TbCoGe (space group Pnma, no. 62); r²SCAN; elastic tensor component C11 162 GPa; elastic tensor component C12 30.4 GPa; elastic tensor component C13 40.1 GPa; elastic tensor component C22 170 GPa; elastic tensor component C23 56.9 GPa; elastic tensor component C33 99.2 GPa
La2Rh2CuGe3 (space group Amm2, no. 38); r²SCAN; mean atoms-in-molecules (AIM) basin volume for La 21.8 Å³; mean atoms-in-molecules (AIM) basin volume for Rh 18.8 Å³; mean atoms-in-molecules (AIM) basin volume for Cu 18.4 Å³; mean atoms-in-molecules (AIM) basin volume for Ge 19.5 Å³
YHfCu2Sn2 (space group P-3m1, no. 164); r²SCAN; average QTAIM charge of Y 1.61 e; average QTAIM charge of Hf 1.36 e; average QTAIM charge of Cu -0.56 e; average QTAIM charge of Sn -0.93 e
Ba2TiTaO6 (space group Immm, no. 71); r2SCAN+U shifted to the HSE06 gap; theoretical absorption onset energy minus bandgap 0.61 eV; photon energy hν at the 10 per micron onset of direct absorption 2.75 eV; direct-transition absorption coefficient α(589 nm) 3.3 per μm; ideal solar conversion efficiency of a 0.5 micron thick PV cell without phonon-assisted absorption 14.2 %
VMo4Rh5 (space group Pmmm); r²SCAN; elastic tensor component C11 558 GPa; elastic tensor component C12 189 GPa; elastic tensor component C13 98.1 GPa; elastic tensor component C22 474 GPa; elastic tensor component C23 191 GPa; elastic tensor component C33 552 GPa
PbCuO2Cl (space group Cmcm, no. 63); r²SCAN; theoretical energy gap 0.77 eV
Ca5Zr3F22 (space group P21212); r²SCAN; hole effective mass along the b axis 4.0 m_0; m_h* along a 32 m_0
RhPb (space group P6/mmm, no. 191); r²SCAN; unscreened free-electron (Drude) plasma energy 5.15 eV; minimum principal-axis bare plasma energy ħω_p,min 2.70 eV; lowest plasmon frequency 9.21 eV; LSPR quality factor −ε′/ε″ (λ = 633 nm) 0.20; α_s (opaque sample) 39 %; T_lum (film thickness 10 nm) 24 %